Calculated properties

M08-HX predicts that F2OV in Pnn2 (remark: doubtful) has a computed largest spacing between adjacent energy levels near the Fermi level of 8.299 eV.
HSE gives Bi at the Sb position in GaIn4P3Sb2 in F222 (1 out of 6) a computed largest spacing between adjacent energy levels near the Fermi level of 0.368 eV and a computed highest occupied to lowest unoccupied eigenvalue gap of 0.368 eV.
HSE predicts that P substituting for S (site 8 of 8) in Cd3HgS4 in P1 (1 in 16) has a computed largest spacing between adjacent energy levels near the Fermi level of 1.385 eV and a computed highest occupied to lowest unoccupied eigenvalue gap of 0.000 eV.
LC-ωPBE gives P at the N position in N2W in Fd-3m (1 out of 16) a computed largest spacing between adjacent energy levels near the Fermi level of 4.564 eV and a computed highest occupied to lowest unoccupied eigenvalue gap of 4.564 eV.
HISS predicts that calcium titanate-type Al2MgO4 has a computed largest spacing between adjacent energy levels near the Fermi level of 8.491 eV and a computed highest occupied to lowest unoccupied eigenvalue gap of 8.491 eV.
Hartree-Fock gives a neutral Bi-on-Na antisite (site 1 of 2) in Na2BiInSe4 in P2/m (32-atom cell) (remark: doubtful) a computed largest spacing between adjacent energy levels near the Fermi level of 3.518 eV and a computed highest occupied to lowest unoccupied eigenvalue gap of 3.518 eV.
GGA-PBEsol gives RbICl in P-1 a computed largest spacing between adjacent energy levels near the Fermi level of 1.930 eV and a computed highest occupied to lowest unoccupied eigenvalue gap of 1.930 eV.
GGA-PBEsol predicts that Pb at the Sb position (3-fold site) in a sheet of Sb2Sc2Se3Te3 (25% Pb substitution) has a computed largest spacing between adjacent energy levels near the Fermi level of 0.350 eV and a computed highest occupied to lowest unoccupied eigenvalue gap of 0.000 eV.
GGA-PBEsol predicts that a neutral Zn vacancy (site 1 of 4) in CdZn4S2Te3 in Cm (30-atom cell) has a computed largest spacing between adjacent energy levels near the Fermi level of 0.825 eV and a computed highest occupied to lowest unoccupied eigenvalue gap of 0.000 eV.
B3PW91 predicts that P substituting for O (site 1 of 5) in monoclinic InVO4 in C2/m (1 in 32) has a computed largest spacing between adjacent energy levels near the Fermi level of 2.056 eV, a computed highest occupied to lowest unoccupied eigenvalue gap of 1.769 eV, a net spin magnetic moment per cell of 1 μ_B and a maximum local spin moment of 0.317 μ_B.
HSE gives Sb at the Pb position (site 2 of 3) in O5Pb3Ti in P2_1 (1 out of 12) a computed largest spacing between adjacent energy levels near the Fermi level of 3.156 eV and a computed highest occupied to lowest unoccupied eigenvalue gap of 0.000 eV.
r2SCANh gives N substituting for O (site 2 of 2) in TiSn2O6 in P42/mnm (1 in 24) a computed largest spacing between adjacent energy levels near the Fermi level of 2.760 eV, a computed highest occupied to lowest unoccupied eigenvalue gap of 2.760 eV, a net spin magnetic moment per cell of 1 μ_B and a maximum local spin moment of 0.771 μ_B.
DD-RSH-CAM gives a neutral Hg-on-Te antisite defect (site 5 of 6) in Cd2HgMg3Te6 in Cm (36-atom simulation cell) a computed largest spacing between adjacent energy levels near the Fermi level of 1.789 eV and a computed highest occupied to lowest unoccupied eigenvalue gap of 1.789 eV.
HSE predicts that Ca at the Ga position (site 2 of 2) in Ga4O7Sr in C2/c (1 out of 8) has a computed largest spacing between adjacent energy levels near the Fermi level of 2.443 eV, a computed highest occupied to lowest unoccupied eigenvalue gap of 1.772 eV, a net spin magnetic moment per cell of 1 μ_B and a maximum local spin moment of 0.793 μ_B.
evGW0@r2SCAN gives Mg2Zn3Se3Te2 in Cm a computed largest spacing between adjacent energy levels near the Fermi level of 2.800 eV and a computed highest occupied to lowest unoccupied eigenvalue gap of 2.800 eV.
LC-ωPBE gives Cl5Cs2OTa in I4mm a computed largest spacing between adjacent energy levels near the Fermi level of 9.748 eV and a computed highest occupied to lowest unoccupied eigenvalue gap of 9.748 eV.